Computed values

Q: What does detailed balance with unit sticking on rev-vdW-DF2 give for NO on the Al/Sc-terminated (111) surface of Al₃Sc (remark: this method missed its lab check on binding energies)?
A: The log10(kd/s⁻¹) for desorption at 200 °C is -16.8, the log10(kd/s⁻¹) for desorption at 300 °C is -10.9 and the log10(kd/s⁻¹) for desorption at 400 °C is -6.8.

Task: estimate the rev-vdW-DF2 result for the reaction TiCl* → Ti* + Cl* on Si/Ti-terminated C54-TiSi2(131) (axes a < b < c).
Answer: Ti-Cl bond length in the transition state (breaking bond) 5.00 Å, magnitude of the imaginary frequency at the transition state in the rigid-slab approximation 29 1/cm, q_Bader(ads) at the TS 0.29 e and ΔZPE‡ (forward) -0.01 eV

Q: What does transition-state theory on r2SCAN+rVV10 give for the reaction Hf(MeCp)2Me2 → Hf(MeCp)2Me* + Me* (Hf(MeCp)2Me2 = dimethylbis(methylcyclopentadienyl)hafnium) on amorphous TiO₂ surface bearing 4.1 OH groups per nm² (A = 1.46 nm², P = 10 Pa) (remark: this method missed its lab check on sticking probabilities; a lower path may exist; one patch of a glass that a learned potential made; the saddle may be that of another motion; with estimated vibrations)?
A: The log10(ν / s⁻¹) of the reaction out of the adsorbed state at 250 °C is 11.8 and the log k (base 10, k in s⁻¹) for the surface reaction from the adsorbed state at 250 °C is 5.1.

Task: estimate the ωB97M(2)//PBE0-D3(BJ) result for the gas-phase reaction WCl4(NMe2)2 → WCl4(NMe2) + NMe2 (remark: not checked against measurements).
Answer: bond dissociation enthalpy, ΔH_298 227.5 kJ mol⁻¹

Task: estimate the PBEsol + dilute-defect thermodynamics with r2SCAN vibrations result for Al_Lu in Al₂Lu in Fd3̄m, cubic (remark: not checked against measurements).
Answer: base-10 logarithm of the equilibrium number of defects per lattice site at 400 °C in the stoichiometric compound -10.1, log10 of the equilibrium defect site fraction (per lattice site) at 400 °C, 0.2 at.% Al excess -2.7 and log10 of the equilibrium defect site fraction (per lattice site) at 400 °C, 0.2 at.% Lu excess -17.4

Q: What does PBEsol ΔSCF on r2SCAN+rVV10 geometries give for a Hf atom (bonded to 4 Cl, and to F of the surface) of intact adsorbed HfCl4 on F-covered Si(100)-p(2×1) with all dimers doubly occupied (one F per dimer Si) (coverage = 0.85/nm2) (remark: its lab check passed, but had no case like this; its calibration, in a metal, may not carry over; at best metastable, as a reacted form is lower; less sure, as electrons probably drifted into a level that the hole pulls down; less sure for a transition metal in a compound)?
A: The Hf 4f7/2 binding energy (referenced to the vacuum level of the adsorbate-free surface, calibrated to one measured line) is 22.91 eV.

Task: estimate the GGA-PBEsol result for tetragonal (P42/nmc) ZrO2 (clamped to the polar phase's (001) plane at -1% biaxial strain, in its own lowest orientation) (remark: the same calculation in r2SCAN+rVV10 missed its lab check).
Answer: relative energy with respect to the ferroelectric Pca2_1 film 25.1 meV per formula unit

Q: What does HSE give for Zn_Si in sinoite (Si₂N₂O) (charge +1, spin 3/2, about C1 symmetry, nucleus: O with 2 Si at 1.61 to 1.64 Å, 2.64 Å from the atom with the most spin) (remark: not fully relaxed)?
A: The ¹⁷O A-tensor eigenvalue of smallest magnitude is -2.70 MHz, the ¹⁷O principal hyperfine coupling constant (middle by magnitude) is -2.79 MHz, the ¹⁷O principal hyperfine coupling constant (largest in magnitude) is -7.52 MHz and the core correction A1c to the ¹⁷O Fermi-contact hyperfine coupling is 1.16 MHz.

Task: estimate the HSE result for Ba_Zn in ZnInGaO₄ in R3m, rhombohedral (remark: this charge state isn't settled).
Answer: d_min(Ba–O), q = 0 2.32 Å and Δr(Ba) from the lattice site, q = 0 0.25 Å

Task: estimate the ωB97M-V//ωB97X-D3(BJ) result for the gas-phase dissociation HfCp(OMe)3⁻ → Hf(OMe)3⁻ + Cp (remark: not checked against measurements; the ion is at best metastable).
Answer: dissociation energy at 0 K 3.06 eV

Q: What does GGA-PBEsol give for H_P in ZB InP (charge state 0, optimized geometry with off-center H, similar to an interstitial-vacancy complex)?
A: The on-site IFC of H (softest axis) is 1.1 eV/Å², the H self-force constant in the principal direction of intermediate stiffness is 1.4 eV/Å² and the largest eigenvalue of the on-site force-constant matrix of H is 3.9 eV/Å².

Q: What does BEEF-vdW on rescaled rev-vdW-DF2 geometries give for substitutional F at the Al site 2.7 Å below the Al-terminated γ-TiAl(110) surface (4-atom reference cell for Miller indices, F off its nominal site in the optimized geometry) (remark: the same calculation in rev-vdW-DF2 missed its lab check on pure metals)?
A: The substitution energy of F for Al (F referenced to gas-phase HF minus ½ H₂, Al to solid Al) is 1.74 eV and the impurity segregation energy, E(this site) − E(same site type 5.5 Å deep) is -0.09 eV.